{"compound": "Ca3Zn4In2", "space_group": "C2/m", "method": "DFT-r2SCAN", "nearest neighbours (Zn–Zn) [Å]": 2.60, "nearest neighbours (Zn–In) [Å]": 2.72, "nearest neighbours (Ca–Zn) [Å]": 3.06}
{"compound": "CrScS3(0001)", "space_group": "R-3, rhombohedral", "system": "Sc termination above 3 S", "method": "DFT-r2SCAN", "theoretical gap at face [eV]": 0.70}
{"compound": "P2TeS6", "space_group": "R3", "system": "Cl on S's site, site 9b at -0.01 0.31 0.97", "method": "DD-RSH-CAM", "transition level above valence band (+1/0) [eV]": 1.26, "transition level below conduction band (+1/0) [eV]": 0.95, "transition level above valence band (0/-1) [eV]": 1.44, "transition level below conduction band (0/-1) [eV]": 0.77}
{"compound": "LiBO2", "space_group": "I-42d, tetragonal", "system": "point defect Cl_O", "method": "r²SCAN with HSE06 band edges", "zero phonon line (hole capture at charge -1) [eV]": 6.58, "relaxation energy (hole capture at charge -1) [eV]": 3.28, "mean phonon energy (hole capture at charge -1) [meV]": 96, "lower bound on the Huang Rhys factor (hole capture at charge -1)": 34.2, "classical barrier to nonradiative capture (hole capture at charge -1) [eV]": 0.83, "emission peak if radiative (hole capture at charge -1) [eV]": 3.30}
{"compound": "Al4CuPdY2(1 0 0)", "space_group": "Amm2, orthorhombic", "system": "a half-occupied layer of Al termination above YCu", "method": "DFT-r2SCAN", "work function [eV]": 3.6}
{"compound": "BeZn2O3", "space_group": "Imm2, orthorhombic", "system": "point defect H_i", "method": "DD-RSH-CAM", "remark": "further charges may be stable", "transition level above valence band (+1/-1) [eV]": 5.02, "transition level below conduction band (+1/-1) [eV]": 0.14}
{"compound": "ReSr2LiN4(1 0 -1)", "space_group": "P2_1/m, monoclinic", "system": "Li termination above Sr, from the bulk band edges", "method": "DFT-HSE06", "electron affinity [eV]": 0.6}
{"compound": "tetragonal TiPbO3(1 0 0)", "system": "TiO2 termination above PbO, from the bulk band edges", "method": "DFT-r2SCAN", "electron affinity [eV]": 3.3}
{"compound": "Ca2.25Sr0.75SiO", "space_group": "Pnma, orthorhombic", "system": "random-alloy phase", "method": "DFT-HSE06", "theoretical band gap [eV]": 0.6}
{"compound": "Sr2Ca(BO3)2", "space_group": "C2/m", "system": "(001) surface, ending in Sr over 2 O", "method": "DFT-r2SCAN", "outer atoms move out from slab middle (Sr) [Å]": -0.15}
{"compound": "anatase TiO2", "method": "DFT-r2SCAN", "energy above hull [meV/atom]": 0.0, "cohesive energy [eV/atom]": 6.78, "density [g/cm³]": 3.88, "experiment": "cohesive energy = 6.5625 eV per atom (anatase, 0 K), density = 3.79 g/cm³ (anatase, single crystal)"}
{"compound": "RbZn4B3O9(1 0 1)", "space_group": "P2/c, monoclinic", "system": "2 O termination above Zn and B", "method": "DFT-r2SCAN", "surface energy [J/m2]": 0.8}
{"compound": "Ti3Ni4P4", "space_group": "Pm", "system": "(10-1) surface, ending in half a plane of P over Ti", "method": "DFT-r2SCAN", "work function [eV]": 4.2}
{"compound": "WTe1.5Se0.5", "space_group": "P63/mmc", "system": "random alloy", "method": "r²SCAN+rVV10", "mixing energy [meV/atom]": 13.3, "interaction parameter [eV per shared site]": 0.106, "density [g/cm³]": 9.34, "volume above Vegard's law [%]": 0.9}
{"compound": "Cu2S", "space_group": "P43212", "system": "interstitial S, in the growth that favours it most", "method": "r²SCAN with HSE06 band edges", "formation energy with Fermi level in mid gap [eV]": 2.01}
{"compound": "GaCuSr2O3S", "space_group": "P4/nmm, tetragonal", "system": "point defect F_O, site 2c at 0.25 0.25 0.57", "method": "r²SCAN with HSE06 band edges", "transition level above valence band (+1/0) [eV]": 2.04, "transition level below conduction band (+1/0) [eV]": 0.02}
{"compound": "Cu2CdSiTe2S2", "space_group": "Fmm2", "system": "F on S's site", "method": "r²SCAN with HSE06 band edges", "transition level above valence band (+1/0) [eV]": 1.15, "transition level below conduction band (+1/0) [eV]": 0.02}
{"compound": "Ti4O", "space_group": "Pmmm", "system": "(001) surface, ending in half a plane of Ti2O over 2 Ti", "method": "DFT-r2SCAN", "outer atoms move out from slab middle (Ti) [Å]": -0.26, "outer atoms move out from slab middle (O) [Å]": -0.09}
{"compound": "CuC3NH4I", "space_group": "P-1, triclinic", "method": "DFT-HSE06", "theoretical layer band gap [eV]": 1.85}
{"compound": "VSr2O4Cl(1 0 0)", "space_group": "Pbcm, orthorhombic", "system": "Cl termination above Sr, from the bulk band edges", "method": "DFT-HSE06", "electron affinity [eV]": 2.4}
{"compound": "Bi2Ba2Se5", "space_group": "P-3m1, trigonal", "method": "r²SCAN+rVV10", "nearest neighbours (Bi–Se) [Å]": 2.90, "nearest neighbours (Ba–Se) [Å]": 3.22}
{"compound": "Fe2YO4", "space_group": "C2/m, monoclinic", "method": "r²SCAN+U", "net magnetic moment [μB/atom]": 0.0}
{"compound": "CuO", "space_group": "P42/mmc", "method": "DFT-r2SCAN", "formation energy [eV/atom]": -0.8, "experiment": "CuO (C2/c): formation enthalpy = -37.1 kcal/mol (298 K)"}
{"compound": "ZrSiO4", "system": "interstitial Ni (Ni_i) diffusion, zircon-type, q = +2, unpaired electrons: 2", "method": "CCSD(T) embedded in RPA+", "remark": "this method missed its lab check", "migration barrier (along [0 0 1]) [eV]": 0.77}
{"compound": "InCdAsS(10-11)", "space_group": "R3m, rhombohedral", "system": "Cd termination above As and, on the other side, S termination above In", "method": "r²SCAN+rVV10", "mean surface energy [J/m²]": 0.84, "mean tensile surface stress averaged over directions [N/m]": -0.1}
{"compound": "La4Sb3", "space_group": "I-43d", "system": "(100) surface, ending in half a plane of Sb over 2 La", "method": "r²SCAN+rVV10", "surface energy [J/m2]": 1.1}
{"compound": "LuBi3O6", "space_group": "R-3", "system": "O vacancy, site 18f at 0.02 0.17 0.87, in the growth that favours it most", "method": "r²SCAN with HSE06 band edges", "remark": "further charges may be stable", "formation energy with Fermi level at valence band top (charge +2) [eV]": -2.76, "formation energy with Fermi level at valence band top (charge +1) [eV]": -0.28, "formation energy with Fermi level at valence band top (charge 0) [eV]": 1.97}
{"compound": "PmPr2Cs3S6", "space_group": "C2/m, monoclinic", "system": "point defect V_Pm, in the growth that favours it most", "method": "r²SCAN+rVV10 with HSE06 band edges", "remark": "further charges may be stable", "formation energy with Fermi level at valence band top (charge +3) [eV]": 1.12, "formation energy with Fermi level at valence band top (charge +2) [eV]": 1.85, "formation energy with Fermi level at valence band top (charge +1) [eV]": 2.36, "formation energy with Fermi level at valence band top (charge 0) [eV]": 3.91, "formation energy with Fermi level at valence band top (charge -1) [eV]": 4.96, "formation energy with Fermi level at valence band top (charge -2) [eV]": 6.21}
{"compound": "alpha-SnO", "space_group": "P4/nmm", "system": "interstitial Sn", "method": "r²SCAN+rVV10 with HSE06 band edges", "remark": "further charges may be stable", "transition level above valence band (+2/+1) [eV]": 0.10, "transition level below conduction band (+2/+1) [eV]": 0.17}
{"compound": "Al14Mg3O24", "space_group": "Cm, monoclinic", "system": "point defect Be_Al, site 2a at 0.67 0 0.67, in the growth that favours it most", "method": "r²SCAN with HSE06 band edges", "remark": "further charges may be stable", "formation energy with Fermi level in mid gap [eV]": 0.27}
{"compound": "Zn2La2O5", "space_group": "Pnma, orthorhombic", "system": "point defect Li_Zn, site 4a at 0 0 0, in the growth that favours it most", "method": "r²SCAN with HSE06 band edges", "remark": "further charges may be stable", "formation energy with Fermi level in mid gap [eV]": -1.14}
{"compound": "PuCl3", "space_group": "P63/m", "system": "(10-10) surface, ending in Cl over Cl and Pu, from the bulk band edges", "method": "DFT-r2SCAN", "electron affinity [eV]": 5.5}